Calculated properties

Formula  Space group  System  Functional  Remark  Ionisation energy [eV]
(101) BaSr$_2$Sc$_2$O$_6$ surface  I4/mmm  film thickness 12.0 Å  PBEsol  -  4.45
FrLuS$_2$  -  thin (11$\bar{2}$0)-oriented layer, slab thickness of about 8 Å, indexed in the ordered cell, Fr atoms nearest the surface replaced with Cs  r²SCAN  -  4.40
MnS$_6$F$_2$  C2/m  2D sheet, 1L  rVV10  not the ground state  4.98
(110) Cu$_2$CdSiS$_2$Se$_2$ surface  Fmm2  film thickness 5.5 Å  HISS  -  6.91